PBEsol ΔSCF on r²SCAN geometries predicts that an Al atom (bonded to 1 O at 1.86 Å and 6 Ti at 2.73 to 3.18 Å; 2.8 Å from the defect's centre; in the electrode's outer plane) at Si on Ti's site (in the electrode's outer plane) in a stack of monoclinic HfO2(001) between Ti3AlC(001) electrodes (remark: atoms' shifts narrowly missed their lab check; one small model of the interface; atoms move off their sites; the stack's own moments are left out; the frozen core made Al's shifts 12% off in test molecules) has a change in the same atom's Al 2p binding energy on introducing the defect of 0.71 eV, an Al 2p chemical shift due to initial-state effects, relative to the same atom in the defect-free system of 0.50 eV and a final-state component of the Al 2p CLS vs. the same atom in the defect-free cell of 0.21 eV.
r²SCAN ΔSCF on HSE06 geometries gives an Al atom (bonded to 5 O at 1.88 to 2.05 Å; 4.1 Å from the defect's centre; 2.1 Å into the amorphous Al2O3 from the interface at the Si face (0001) of 4H-SiC) at interstitial H (charge +1; 4.0 Å into the amorphous Al2O3 from the interface at the Si face (0001) of 4H-SiC) in a stack of Al2O3 on (0001) 4H-SiC (remark: atoms' shifts narrowly missed their lab check; one small model of the interface; the frozen core made Al's shifts 12% off in test molecules) an aluminum 2p binding energy minus its average over the interior of the amorphous Al2O3 lacking the defect of 0.87 eV.